Task: estimate the harmonic transition-state theory on RPBE//rev-vdW-DF2 result for the I-transfer step from adsorbed AlI3 to the Mo(111) surface, AlI3* → AlI2* + I* (remark: it probably has a faster way to split).
Answer: 200 °C forward rate constant, log10(k/s⁻¹) 11.6, 300 °C forward rate constant, log10(k/s⁻¹) 11.7, 400 °C forward rate constant, log10(k/s⁻¹) 11.8, common logarithm of the rate constant of the back reaction in s⁻¹ per site, at 300 °C and unit coverages 6.4 and log10 of the fraction of gas-phase collisions with the surface that lead to reaction at 300 °C 0.0

Task: estimate the harmonic transition-state theory on r²SCAN+rVV10//rev-vdW-DF2 result for the H-elimination step cyclo[CH2CH2CH2CH2CH2]* → cyclo[CH2CH2CH2CH2CH]* + H* on an Ru(10-11) slab (remark: the same calculation in rev-vdW-DF2 missed its lab check on barriers).
Answer: 200 °C forward rate constant, log10(k/s⁻¹) 8.2, 300 °C forward rate constant, log10(k/s⁻¹) 8.9, 400 °C forward rate constant, log10(k/s⁻¹) 9.4, common logarithm of the rate constant of the back reaction in s⁻¹ per site, at 300 °C and unit coverages 2.7 and log10 of the fraction of gas-phase collisions with the surface that lead to reaction at 300 °C -0.2